First-principles data

formula, case, theory, remark, bond length Cl-Ni (to the surface) [Å], shortest bond length Cl-Al (to the surface) [Å], longest bond length Cl-Al (to the surface) [Å], height above the adsorbate-free surface's top heavy atom [Å]
bare NiAl (110) substrate, "Cl atom (bonded to Ni and 2 Al of the surface) of reacted SiH3Cl (split into SiH3 (on Ni) and Cl (on Al and Ni)), adsorbed at an areal density of 1.08/nm²", r2SCAN+rVV10, other products may be lower, 2.39, 2.46, 2.50, 1.9